Calculated properties

At the GGA-PBE level, the (100) surface of TaNbSe8 (space group P422) (12.0 Å film) shows a density of states within about 0.2 eV of the Fermi level of 0.420 states/eV per atom.